{"formula": "Bi3AuS5", "sg": "C2/m", "xc": "r2SCAN+rVV10", "b-axis electron effective mass [m0]": 0.20, "electron effective mass along a direction 19° from [101] [m0]": 0.30, "electron effective mass along a direction 11° from [10−1] [m0]": 1.3}
{"formula": "WO3", "sg": "R-3c", "xc": "r2SCAN meta-GGA", "me* in the ab plane [m0]": 0.32, "electron effective mass me* along the c direction [m0]": 0.29, "expt.": "WO3 (P21/c): electron mass = 0.9 m_e (298 K, approximate value)"}
{"formula": "monoclinic Na6W6O19(SeO3)2", "sg": "No. 5", "xc": "r2SCAN meta-GGA", "b-axis electron effective mass [m0]": 3.8}
{"formula": "hexagonal ZnTe", "sg": "No. 186", "xc": "r2SCAN+rVV10", "me* in the ab plane [m0]": 0.14, "electron effective mass me* along the c direction [m0]": 0.11, "expt.": "ZnTe (F-43m): electron mass = 0.12 m_e (average weighted mass); ZnTe (phase not stated): electron mass = 0.122 m_e (3.5 K, cyclotron resonance)"}
{"formula": "orthorhombic CaMg2ZnF8", "sg": "No. 65", "xc": "r2SCAN meta-GGA", "electron effective mass me* along the c direction [m0]": 0.56, "electron effective mass along the a axis [m0]": 0.57, "b-axis electron effective mass [m0]": 0.58}
{"formula": "K3Ba2OsO6", "sg": "C2/m", "xc": "r2SCAN meta-GGA", "electron effective mass along a direction 15° from [101] [m0]": 2.9, "electron effective mass along a direction 14° from [10−1] [m0]": 3.5, "b-axis electron effective mass [m0]": 6.2}
{"formula": "monoclinic Cd5ZnBr12", "sg": "No. 12", "xc": "r2SCAN+rVV10", "electron effective mass along the a axis [m0]": 0.28, "b-axis electron effective mass [m0]": 0.28, "effective mass of electrons along the ab-plane normal [m0]": 0.31}
{"formula": "triclinic Er2Te5O13", "sg": "No. 2", "xc": "r2SCAN+rVV10", "electron effective mass along a direction 14° from [01−1] [m0]": 0.85, "electron effective mass along a direction 17° from [110] [m0]": 1.4, "electron effective mass along a direction 24° from [1−1−1] [m0]": 1.9}
{"formula": "AgCuCd2F8", "sg": "P-1", "xc": "r2SCAN meta-GGA", "electron effective mass along a direction 18° from [1−10] [m0]": 13, "electron effective mass along a direction 8° from [110] [m0]": 34}
{"formula": "CsNiCuH6", "sg": "P312", "xc": "r2SCAN meta-GGA", "me* in the ab plane [m0]": 0.39, "electron effective mass me* along the c direction [m0]": 1.9}
{"formula": "triclinic C12H18O7", "sg": "No. 2", "xc": "r2SCAN+rVV10", "effective electron mass at 5° to the a direction [m0]": 2.9, "electron effective mass at 6° from the b axis [m0]": 6.5}
{"formula": "alpha-ZnCl2", "xc": "r2SCAN+rVV10", "me* in the ab plane [m0]": 0.44, "electron effective mass me* along the c direction [m0]": 0.44}
{"formula": "CsGeAsCl6", "sg": "P312", "xc": "r2SCAN+rVV10", "me* in the ab plane [m0]": 1.1, "electron effective mass me* along the c direction [m0]": 2.4}
{"formula": "monoclinic K3Bi2ScSe6", "sg": "No. 12", "xc": "r2SCAN+rVV10", "electron effective mass along the a axis [m0]": 0.34, "b-axis electron effective mass [m0]": 0.35, "effective mass of electrons along the ab-plane normal [m0]": 14}
{"formula": "monoclinic TlCdVCl6", "sg": "No. 15", "xc": "r2SCAN+U+rVV10", "electron effective mass m* along a direction tilted 23° from the reciprocal axis a* [m0]": 4.6, "electron effective mass along a direction 3° from [10−1] [m0]": 11}
{"formula": "C4H5IN4O2", "sg": "P-1", "xc": "r2SCAN+rVV10", "effective electron mass at 16° to the a direction [m0]": 4.3, "electron effective mass at 12° from the b axis [m0]": 6.9, "electron mass 13° off the ab-plane normal [m0]": 12}
{"formula": "monoclinic InSb2S4I", "sg": "No. 12", "xc": "r2SCAN+rVV10", "b-axis electron effective mass [m0]": 0.19, "effective electron mass at 6° to the a direction [m0]": 0.43, "electron mass 6° off the ab-plane normal [m0]": 0.84}
{"formula": "C18H14N4", "sg": "P-1", "xc": "r2SCAN+rVV10", "electron effective mass along a direction 28° from [110] [m0]": 2.5, "electron effective mass along a direction 26° from [1−10] [m0]": 9.2, "electron effective mass along a direction 10° from [01−1] [m0]": 15}
{"formula": "monoclinic KYCuBr5", "sg": "No. 15", "xc": "r2SCAN+rVV10", "electron effective mass at 5° from the c axis [m0]": 0.59, "b-axis electron effective mass [m0]": 1.5, "electron effective mass m* along a direction tilted 5° from the reciprocal axis a* [m0]": 1.6}
{"formula": "triclinic KMn(PO4)2", "sg": "No. 2", "xc": "r2SCAN+U", "electron effective mass along a direction 11° from [01−1] [m0]": 0.89, "effective electron mass at 23° to the a direction [m0]": 1.7, "electron effective mass at 31° from the normal to the ac plane [m0]": 14}
{"formula": "monoclinic Sr2PuHfO6", "sg": "No. 12", "xc": "r2SCAN meta-GGA", "me* (⊥ bc) [m0]": 2.9, "b-axis electron effective mass [m0]": 14, "electron effective mass me* along the c direction [m0]": 15}
{"formula": "C3H15Mo3N3S4", "sg": "P-1", "xc": "r2SCAN+rVV10", "effective electron mass at 12° to the a direction [m0]": 8.4, "electron effective mass along a direction 18° from [111] [m0]": 12, "electron effective mass along a direction 9° from [01−1] [m0]": 18}
{"formula": "orthorhombic BaScF5", "sg": "No. 71", "xc": "r2SCAN meta-GGA", "electron effective mass along the a axis [m0]": 1.6, "b-axis electron effective mass [m0]": 12}
{"formula": "C8H4N16O2", "sg": "P21/c", "xc": "r2SCAN+rVV10", "b-axis electron effective mass [m0]": 13, "electron effective mass me* along the c direction [m0]": 48}